When the Sn(As) defect in As2In7Sb5 in #12 (1/6 substitution) is calculated with DFT-HSE06 (remark: doubtful), the substitution energy is 0.6 eV.